Simulation summary

Within GLLB-SC, GeN6SiSr6 (No. 146) is found to have a calculated energy gap of 1.18 eV. The (001) surface of YPdGa (Pnma) (3.8 Å film) was studied in r2SCAN meta-GGA, where its specific surface energy equals 1.36 J/m². Within r2SCAN meta-GGA, the (100) surface of AsGa5P2Sb2 (No. 44) (8.1 Å thin film) is found to have an E_vac − E_VBM of 4.85 eV. Within HSE12s, the (100) surface of GeLaTi (No. 129) (8.2 Å thin film) (remark: doubtful) is found to have a work function Φ of 2.82 eV. Within HSE06 hybrid DFT, neutral antisite titanium on the aluminum sublattice (TiAl) (site 1 of 3) in Al3Cu2Ti (No. 6) (24-atom cell, chemical potentials of the pure elements) (remark: doubtful: it includes the strain energy of another functional's geometry) is found to have a formation energy of 0.41 eV. Titanium at the gallium position (TiGa) (site 2 of 4) in CdGa4P4S (No. 8) (on 1 of 12 sublattice sites) was studied in DFT (PBEsol), where its net μ_spin per cell equals 1 μB and its maximum site-projected spin moment equals 0.664 μB. Within SG4, antimony at the tin position (SbSn) (site 1 of 2) in Ge9SiSn2 (No. 156) (on 1 of 8 sublattice sites) (remark: doubtful) is found to have a substitution energy E_sub of 0.40 eV. The (100) surface of At2Cl2Cs2Sn (No. 139) (8.3 Å thin film) was studied in r2SCAN meta-GGA, where its calculated energy gap equals 2.08 eV. Within DFT (PBEsol), the (001) surface of GeMn2 (No. 139) (12.3 Å thin film) is found to have a total magnetic moment per atom of 1.05 μB per atom. AlBaPd2 (No. 59) was studied in PET-MAD-S 1.6 (machine-learned potential), where its mean atomic volume equals 23.8 Å³/atom. Within DFT (PBEsol), lithium at the magnesium position (LiMg) in Au2CaMg2 (No. 139) (on 1 of 10 sublattice sites) is found to have a substitution energy E_sub of 0.07 eV. Hafnium at the tantalum position (HfTa) in CuTa2O6 (copper(II) tantalate) (No. 2) (on 1 of 8 sublattice sites) was studied in HSE06 hybrid DFT (remark: not the ground state), where its calculated energy gap between occupied and unoccupied states equals 2.082 eV, its net μ_spin per cell equals 3 μB and its maximum site-projected spin moment equals 0.776 μB. Within rSCAN, indium at the hafnium position (InHf) in Hf2S (dihafnium sulfide) (No. 194) (on 1 of 16 sublattice sites) (remark: doubtful: it includes the strain energy of another functional's geometry) is found to have a substitution energy E_sub of 1.19 eV. Within r²SCAN+SOC, Cu2Sc2Sn (No. 127) is found to have a mean atomic volume of 17.8 Å³/atom. Within r2SCAN meta-GGA, a neutral Ir vacancy (site 2 of 3) in Ti6WIr5 (Cmmm) (36-atom cell, from the pure elements) is found to have a formation energy of 2.38 eV. Within DFT (PBEsol), the (100) surface of CNO2Sc4 (No. 139) (4.5 Å thin film) is found to have a specific surface energy of 1.32 J/m².